Task: estimate the r2SCAN result for Mg2SiS4 (I-42m).
Answer: ρ 2.08 g/cm^3, E_compound − E_competing phases 53 meV per atom and cohesive energy of the solid 4.12 eV atom⁻¹

Q: What does r2SCAN give for hexagonal Mg5Ag (P6_3/mmc)?
A: The ρ is 2.95 g/cm^3, the E_compound − E_competing phases is 68 meV per atom, the cohesive energy of the solid is 1.93 eV atom⁻¹ and the density of states at the Fermi level is 0.43 per eV per atom.